β-Si3N4(0001) surface with 6.0 NH2 and 6.0 NH groups per nm², V atom (in C6H14O3V; bonded to 3 O, and to N of the surface) of the adsorbed product of the step N-H* + VO(OiPr)3 → N-VO(OiPr)2* + iPrOH, surface concentration Γ = 0.67 nm⁻²; PBEsol ΔSCF on r2SCAN+rVV10 geometries (remark: its lab check passed, but had no case like this; its calibration, in a metal, may not carry over; the product may have lower forms; less sure, as electrons probably drifted into a level that the hole pulls down; less sure for a transition metal in a compound); V 2p3/2 BE (vs. E_vac of the adsorbate-free surface, one-point calibration to experiment): 519.93 eV